DFT results

orthorhombic RuRh5Al6 in Immm, substitutional tin impurity at the aluminum site (SnAl) (next to 6 Rh and 2 Ru), 1 in every 12 substituted
functional: DFT-PBEsol
remark: doubtful
D(E) averaged from about 0.4 eV below to about 0.4 eV above E_F: 0.283 states/eV per atom

AgPbAsS3 in P21/c, (001) surface, 10.8 Å film
functional: DFT-r2SCAN
specific surface energy: 0.3 J/m2

PtTa2S2Se4, P substituting for Se (3-fold site) in a sheet, 25% P
functional: DFT-r2SCAN
D(E) averaged from about 0.4 eV below to about 0.4 eV above E_F: 0.330 states/eV per atom

monoclinic ordered ZnS0.4Se0.2Te0.4 (010) in Cm, d_slab = 6.0 Å
functional: HSE12
remark: doubtful: the step to a band edge, which was taken from another method's bands, may not hold here
calculated electronic band gap: 3.1 eV

orthorhombic ZrAu3 (100) in Pmmn, d_slab = 7.2 Å
functional: DFT-HSE06
workfunction: 4.5 eV

tetragonal CoPd5As in P4/mmm, neutral vacant cobalt site (VCo), supercell of 28 atoms
functional: DFT-r2SCAN
average nearest-neighbor outward relaxation at the defect site: -0.003 angstrom
largest displacement of a host atom: 0.031 angstrom

orthorhombic NbSn5 in Pmma, substitutional titanium impurity at the niobium site (TiNb), 1 in every 4 substituted
functional: DFT-r2SCAN
unit-cell edge length a: 9.860 angstrom
cell length b: 4.100 angstrom
cell length c: 7.364 angstrom
average distance from the dopant site to its 9 nearest neighbors: 2.912 angstrom
relative change in mean atomic volume: -0.195 %

Ta4CoSi in I422, (100) surface, 12.2 Å film
functional: DFT-PBEsol
D(E) averaged from about 0.2 eV below to about 0.2 eV above E_F: 0.886 states/eV per atom

trigonal Rh3NiGa2 (11-20) in P-3m1, d_slab = 6.3 Å
functional: DFT-PBEsol
spin polarization P close to the Fermi level: -19.79 %
highest spin moment of any atom: 0.679 μB

orthorhombic Ga5Al2As7 in Imm2, neutral arsenic on the gallium site (AsGa) (site 3 of 3), supercell of 28 atoms
functional: HISS
calculated width of the largest electronic gap close to E_F: 0.800 eV
calculated energy gap between occupied and unoccupied states: 0.800 eV

tetragonal Sc3RhAu2 (110) in P4/mmm, d_slab = 9.3 Å
functional: DFT-PBEsol
remark: doubtful
D(E) averaged from about 0.2 eV below to about 0.2 eV above E_F: 0.689 states/eV per atom

hexagonal Co3Si2 in P-6m2, neutral vacant cobalt site (VCo) (next to 5 Co and 6 Si), supercell of 30 atoms
functional: DFT-PBEsol
D(E) averaged from about 0.4 eV below to about 0.4 eV above E_F: 0.998 states/eV per atom
spin polarization P close to the Fermi level: -25.40 %
total spin magnetic moment of the cell: 7.179 μB
highest spin moment of any atom: 0.680 μB

tetragonal AgCuHgGeS4 in I-4, substitutional platinum impurity at the copper site (PtCu), 1 in every 4 substituted
functional: BLYP
remark: doubtful: it includes the strain energy of another functional's geometry
substitution energy: 1.4 eV

Sr4Sn2Bi5 in P2/m
functional: DFT-PBEsol
remark: without LO-TO splitting
top zone-centre optical mode: 159 1/cm

Co2Ni3Cu in P-3m1, neutral Cu vacancy, 36-atom cell, from the pure elements
functional: r2SCAN+rVV10
remark: doubtful: it includes the strain energy of another functional's geometry
formation energy E_f: 1.6 eV

monoclinic Y3Au4Ga2 (010) in C2/m, d_slab = 4.5 Å
functional: DFT-PBEsol
workfunction: 4.0 eV